Computed values

[DFT (r2SCAN)] amorphous In-Ga-Zn oxide (In:Ga:Zn = 4:1:1), Ga atom (with a share of the trapped electrons; neighbours O at 1.82, 1.84 and 1.95 Å; nearest metal In at 2.60 Å; 1.47 Å from the defect) at an O vacancy with one H 3.2 Å away (charge -1; as H on metal; the missing O was bonded to 2 In, 1 Ga and 1 Zn; the metals nearest to the vacant site are Ga at 1.5 Å, In at 1.9 Å, In at 2.1 Å, Ga at 3.7 Å and In at 3.8 Å) (remark: such values missed their lab check; a learned potential made the glass; it may ionize in a larger cell; metals trap two of the electrons, and in HSE06 such forms are almost never as stable as charge +1; includes a lasting rearrangement of the glass; the sign means little, as η is near 1): ⁷¹Ga quadrupolar coupling constant C_Q = -20.1 MHz, asymmetry ηQ of the quadrupole coupling tensor = 0.92
[optB88-vdW//rev-vdW-DF2] adsorbed O atom on the Si-terminated (111) surface of NiSi2 carrying 15.6 preadsorbed Si per nm², surface cell area 1.15 nm² (remark: the same calculation in rev-vdW-DF2 missed its lab check on clean surfaces): reaction energy of formation from gaseous H2O and gaseous H2 = -0.86 eV, weakening of adsorption relative to the clean surface (positive if weaker) = -0.63 eV
[ωB97M-V//ωB97X-D3(BJ)] gaseous Hf(vinyl)(NMe2)3, name: tris(dimethylamido)(vinyl)hafnium (remark: not checked against measurements; the ion is at best metastable): adiabatic electron affinity (AEA) = -0.39 eV, anion vertical detachment energy = 0.23 eV
[transition-state theory on PBEsol with r²SCAN+rVV10's prefactor] single Re adatom on the Rh(100) surface (remark: the same calculation in r2SCAN+rVV10 missed its lab check on barriers; the adatom is metastable, as it's lower once it enters or rearranges the surface; the prefactor is assumed, and may be tenfold off): exchange frequency per pathway with a surface atom at 25 °C = 68 s⁻¹, exchange frequency per pathway with a surface atom at 100 °C = 9300 s⁻¹, exchange frequency per pathway with a surface atom at 250 °C = 2.6e+06 s⁻¹, exchange frequency per pathway with a surface atom at 400 °C = 5.8e+07 s⁻¹
[ωB97X-D3(BJ)] the gas-phase protolysis Hf(CH3O)(OH)3 + H2O → Hf(OH)4 + CH3OH: entropy of the singlet transition state relative to the separated reactants at 298 K and 1 bar = -176.1 J/(mol K), ZPE contribution to ΔH‡ relative to the separated reactants on the singlet surface = 5.0 kJ/mol
[rev-vdW-DF2] Al(C2H5)3* → Al(C2H5)2* + C2H5* on Al/Rh-terminated RhAl(110) with 15.8 Rh/nm² preadsorbed, surface cell area 1.01 nm² (remark: this method missed its lab check on clean surfaces' barriers; an adsorbed state may be short-lived; it may split as it lands): ETS − EIS, with the adsorbed reactant as initial state = 0.09 eV
[HSE06 on r²SCAN geometries] amorphous In-Ga-Zn oxide (In:Ga:Zn = 3:2:1), Ga atom (bonded to 6 O; to 5 O without the defect; 3.58 Å from the defect) at an O vacancy with one H 6.8 Å away (charge +1; as H on metal; the missing O was bonded to 2 In, 1 Ga and 1 Zn; the metals nearest to the vacant site are Zn at 1.9 Å, In at 1.9 Å, Ga at 2.3 Å, In at 2.5 Å and In at 3.4 Å) (remark: such values missed their lab check; a learned potential made the glass; includes a lasting rearrangement of the glass): ⁷¹Ga quadrupolar coupling constant C_Q = -11.1 MHz
[r²SCAN with HSE06 band edges] A-La2O3, substitutional magnesium impurity at the lanthanum site (remark: this method missed its lab check): highest stable charge q = 1 e, lowest thermodynamically stable charge state = -1 e
[r²SCAN on r²SCAN+rVV10 geometries] clean Co(0001), C atom (bonded to 3 H and C; one of 3 alike) of intact adsorbed tBuCOOH, 1.19 nm⁻² coverage: ground-state partial charge on C from Bader analysis = 0.07 e, spread of the C 1s initial-state shifts across like atoms (highest minus lowest) = 0.19 eV
[r²SCAN+rVV10] amorphous InGaZnO4, one Ar atom, at one cell's lowest site, centred 2.1 Å from the nearest atom of the undisturbed glass, closest contact Ar to O 2.70 Å, at rest (remark: a learned potential made the glass; bonds of the glass change): highest harmonic frequency of the guest (host atoms fixed) = 250 cm-1, guest harm. vib. freq. (2nd highest, glass fixed) = 170 cm-1, 3rd highest harmonic vibrational wavenumber of the guest in the rigid glass = 130 cm-1
[ωB97M-V/C-PCM//B3LYP-D4] aqueous Al(OH)2(H2O)-NH2 + HCl reaction (Al–N cleavage, AlN cluster model), extra explicit H2O: 3, etchant: 1 mol/L, preassociated, pathway: metal binds incoming ligand first (remark: this method missed its lab check; the metal has fewer neighbors than in many solids, so may react far more easily than its film; the metal may hold too few waters; ωB97M-V's barriers on metals are below measured ones): largest free energy barrier at 25 °C measured from the reactants or any preceding minimum = 39.5 kJ/mol, log10 of the per-bond transition state theory rate in s⁻¹ at 25 °C with 1 M preformed etchant complex = 5.9
[HSE06 on r²SCAN+rVV10 geometries] bilayer of α-In2Se3-type Al2Te3 (fourfold side up) on α-In2Se3-type Al2Te3 (fourfold side down) in AbBcA CaBbC stacking, site letters run upward through the stack, cations lowercase and anions uppercase (remark: not checked against measurements): theoretical band gap = 1.29 eV
[ωB97M-V/SMD//B3LYP-D4] third transition state for Al–P bond cleavage in Al(OH)2(H2O)-PH2 (AlP cluster model) by HCl in water, 3 further explicit waters, etchant at 1 mol/L, its parts already together, a path on which the metal first binds the new group; at this point: Al-P breaks: WBI(Al–P_leaving) = 0.26, IAO partial charge of the central Al = 1.32 e, partial charge on the leaving phosphorus from intrinsic atomic orbital analysis = 0.15 e
[rev-vdW-DF2] solid Mn(hmds)2(thf)2, molecular crystal, space group P21/c, 4 formula units per primitive cell: density ρ = 1.160 g/cm3, lattice constant along the unique axis = 12.048 angstrom
[r²SCAN molecular dynamics] H-terminated Si(100)-(2×1) (one H per dimer atom), one impact of a neutral 25 eV Kr atom, impinging normally, impact parameters 1.92 Å (Si, 1.2 Å below the top) and 0.14 Å (Si, 2.5 Å below the top), slab 0 K, depth below the host's uppermost atom, negative if above (remark: one trajectory, not a mean): nearest-neighbor distance dNN of the projectile at 1.3 fs = 3.13 angstrom, nearest-neighbor distance dNN of the projectile at 9.8 fs = 2.88 angstrom, nearest-neighbor distance dNN of the projectile at 18.4 fs = 2.80 angstrom, nearest-neighbor distance dNN of the projectile at 27.1 fs = 2.91 angstrom, nearest-neighbor distance dNN of the projectile at 35.9 fs = 2.51 angstrom, nearest-neighbor distance dNN of the projectile at 45.4 fs = 2.23 angstrom
[HSE06 + one-dimensional multiphonon theory] anatase TiO2 (I41/amd), N on O's site, net spin 1 μB at charge +6 and 0 μB at charge +5, in a metastable form at charge +5 (remark: it has rearranged away from the named sites; one charge is never the lowest (negative U); an unsure charge correction; from an extrapolated curve; other routes probably dominate; such values missed their lab check badly, and real capture can be far faster): direct multiphonon electron capture cross-section at 300 K, charge state +6 = 4.6e-15 cm², direct multiphonon electron capture cross-section at 150 K, charge state +6 = 1e-14 cm², direct multiphonon electron capture cross-section at 450 K, charge state +6 = 2.7e-15 cm², electron capture coefficient Cn at 300 K by direct multiphonon capture, initial charge state +6 = 5.7e-08 cm³/s, Ea of the electron capture cross section around 300 K, defect initially in charge state +6 = -0.03 eV
[r²SCAN+rVV10] bare Ru(0001), band of the rock of CH3 bonded to N (mixed with the antisymmetric N-C stretch of CH3 bonded to N; the 3rd highest in wavenumber of 3 such; 2 modes per cell) at the reacting site before the step NMe2* → NMe* + CH3* (earlier: NMe2 is adsorbed alone), 1.0 nm² cell (remark: such values missed their lab check in r2SCAN+rVV10): ω_harm (intensity-weighted mean) = 1051 cm-1, harmonic vibrational frequency upon H-to-D isotopic substitution = 815 cm-1
[optB86b-vdW] HfSe2(1L)/Ga2Se3(1L) stack (polar Ga2Se3, α-In2Se3 prototype), 1×1 cell on a 1×1 polar layer, mismatch taken up by the polar layer, as its dipole flips from pointing away from HfSe2 to pointing at it (remark: not checked against measurements; rough, as the gap is nearly or fully closed): change in the vacuum electrostatic potential offset V_top − V_bottom = 1.953 V
[r²SCAN+rVV10//rev-vdW-DF2] the reaction Hf(NH2)Br3* → Hf(NH2)Br2* + Br* on Hf/N-terminated HfN(100) (remark: the same calculation in rev-vdW-DF2 missed its lab check): ETS − EIS, with the adsorbed reactant as initial state = 0.87 eV
[rev-vdW-DF2] bilayer of SnSSe (Se-Sn-S from the bottom) on SnSSe (S-Sn-Se from the bottom) in AbC AbC stacking, site letters run upward through the stack, cations lowercase and anions uppercase (remark: not checked against measurements): theoretical band gap = 0.75 eV
[HSE06-D3(BJ)//r²SCAN+rVV10] α-cristobalite SiO2(101) slab with 4.9 single Si–OH groups per square nanometer of surface, reaction O-InMe2* + tBuOH → O-InMe(OtBu)* + CH4 (co-reactant's ligand exchange; following O-H* + InMe3 → O-InMe2* + CH4; the grafted In is bonded to one O and one OH of the surface), 1.63 nm² supercell (remark: r2SCAN+rVV10 missed its lab check on barriers): barrier height ΔE‡ referenced to the adsorbed reactant state = 1.37 eV, energy of the activated complex with the isolated reactants taken as zero = 0.31 eV, activation barrier for the reverse reaction, starting from the adsorbed products = 1.53 eV
[optB86b-vdW on r²SCAN geometries] PtAl2 (Fm-3m), vacancy-mediated migration of zinc, Al-substitutional, in a pair with V_Al, rich limits at Δμi = 0 or zero vacancy formation energy, whichever is reached first, without other compounds (remark: the same calculation in r2SCAN missed its lab check; diffusion in real samples may be far faster): diffusion activation energy at the equilibrium vacancy concentration under Pt-rich conditions = 1.91 eV, diffusion activation energy at the equilibrium vacancy concentration under Al-rich conditions = 3.23 eV
[r²SCAN+rVV10] layered hexagonal AlN, held flat, with Si substituted on 6.25% of cation sites and 2.08% of cation sites left vacant for charge compensation, on a wurtzite-phase (0001) template at -1% epitaxial strain, single quasirandom Al44Si3N48 supercell (remark: the same calculation in HSE06 missed its lab check): theoretical band gap (counting any defect levels) = 3.94 eV
[HSE06 on r²SCAN geometries] InAlP2 (P-4m2) with Mg on 12.5% of the In sites (1.4×10²¹ cm⁻³), ordered alloy, periodic array of neutral dopants, at the undoped r2SCAN lattice, no spin-orbit coupling (remark: this method missed its lab check): theoretical band gap change of the undoped host at the same hole concentration in a jellium background = 0.011 eV, m*h,opt of the undoped host at matched carrier density with jellium compensation = 0.664 mₑ, bare plasma frequency ωp of the pristine host at equal hole density in a uniform neutralising background = 1.68 eV
[hybrid DFT (HSE06)] ordered Hf0.5Zr0.5O2 (Pc), substitutional magnesium impurity at the hafnium site neighboring a substitutional strontium impurity at the hafnium site, atomically ordered alloy, global-minimum geometry for each charge state q (remark: not checked against measurements): minimum principal component of the elastic dipole tensor for q = 0 (positive = expansive) = 6.1 eV, intermediate eigenvalue of the elastic dipole tensor in charge state 0 (positive for lattice expansion) = 16.9 eV, maximum eigenvalue of the elastic dipole tensor Pij for q = 0 (positive = expansive) = 27.3 eV
[r²SCAN on HSE06 geometries] wurtzite AlN (P63mc), Ca on Al's site next to a vacancy of N, charge -1, spin 1/2, about C1 symmetry, nucleus: Al with 4 N at 1.89 to 1.91 Å, 3.02 Å from the atom with the most spin: ²⁷Al nuclear quadrupole coupling constant (NQCC) = 1.71 MHz, Voronoi spin population of the atom = 0.008 electrons
[rev-vdW-DF2] Co(CO)2_ad on the CoAl(110) facet terminated by both Al and Co and already bearing AlCl at a surface density of 5.5 nm⁻², surface cell area 0.91 nm² (remark: this method missed its lab check on clean surfaces; the layer rearranges into a higher form than its reference, and a lower one may exist; a ligand is bound by another atom than usual): weakening of adsorption relative to the clean surface (positive if weaker) = -0.25 eV
[hybrid DFT (HSE06)] rutile GeO2 (P42/mnm), Tc on Ge's site, net spin 2 μB at charge +1 and 3 μB at charge 0: (0/+1) level relative to the valence band maximum = 1.29 eV, (0/+1) level's depth below the conduction band minimum = 2.48 eV
[TASK on r²SCAN geometries] In2O3 (Ia-3) with Bi on 3.12% of the In sites (9.5×10²⁰ cm⁻³), periodic array of neutral dopants, site beside 6 O, at the undoped r2SCAN lattice, site symmetry -3, no spin-orbit coupling (remark: not checked against measurements; another form is close in energy, and other methods may prefer it): doped-to-undoped conduction band velocity ratio at the filling level for one electron per dopant, corrected for supercell band folding = 0.96, spectral weight retained by the unfolded CB at the energy that one electron per dopant would fill it to = 86 %, fraction of conduction-band weight on bismuth at the level one electron per dopant would fill to = 1.7 %, pre-doping CB weight on the replaced atom at EF for 1 e⁻ per dopant = 1.7 %
[r²SCAN+rVV10 on r²SCAN geometries] an extra Ag atom in borosilicate glass with four B to 15 Si, mean over cells' lowest sites (remark: not checked against measurements; the glass is a bond-switching model): (0/+1) level relative to the valence band maximum = 3.96 eV, (-1/0) level relative to the valence band maximum = 4.91 eV
[r²SCAN+rVV10] Se vacancy–H complex near the amorphous Al2O3/monolayer WSe2 interface, z = 1.6 Å into the WSe2 monolayer, with z = 0 at interface 1 (remark: one site in one model; shallow levels aren't counted; the passivant doesn't stay bonded at the defect; includes a wider rearrangement of the stack; the defect moves or rebonds away from this site; its depth differs with its charge): energetically favoured charge state with the Fermi level at the valence-band maximum of single-layer WSe2 = 1 e, stable charge state with the Fermi level at the conduction band minimum of monolayer WSe2 = -1 e
[PBEsol ΔSCF on r²SCAN+rVV10 geometries] TiSi2(001) (Strukturbericht C54, clean surface), Mo atom (bonded to O and 4 Cl, and to 2 Si and Ti of the surface) of intact adsorbed MoOCl4, 0.64 nm⁻² coverage (remark: not checked against measurements; the thin slab distorts; the surface is metastable, as it has a lower form; partly dissociated, with a bond stretched by over 18%; at best metastable, as a reacted form is lower; about the mean of a spin-split line; less sure for a transition metal in a compound): Mo 3d5/2 CLS after adding the surface's pre-adsorption work function (ref. Mo bonded to O and 4 Cl in MoOCl4 gas) = -7.31 eV